Computed values

* Ga$_{2}$AuPt$_{3}$Mg$_{4}$ in C2, #5: DFT-r2SCAN lattice constant a 8.867 Å, lattice constant b 5.481 Å, lattice constant c 8.275 Å, density 9.543 g/cm³, mean distance to the nearest neighbour 2.601 Å, β of the conventional cell 118.2 °
* SnCaCl$_{4}$ in C2/m, #12: r²SCAN+rVV10 lattice constant a 13.47 Å, lattice constant b 4.129 Å, lattice constant c 7.261 Å, density 2.913 g/cm³, mean distance to the nearest neighbour 2.758 Å, mean distance from Sn to its 6 nearest neighbours 2.848 Å
* SnTaZrS$_{6}$ in P3m1, #156, at p = 1 GPa: r²SCAN+D3(BJ) lattice constant a 3.551 Å, lattice constant c 17.32 Å, density 5.120 g/cm³, mean distance to the nearest neighbour 2.524 Å, shortest distance from Ta to its first shell of neighbours 2.500 Å, longest distance from Ta to its first shell of neighbours 2.500 Å
* Ti$_{2}$AsS$_{2}$ in C2/m, #12: r²SCAN+D3(BJ) lattice constant a 6.046 Å, lattice constant b 3.494 Å, lattice constant c 8.939 Å, density 4.238 g/cm³, mean distance to the nearest neighbour 2.442 Å, mean distance from As to its 6 nearest neighbours 2.573 Å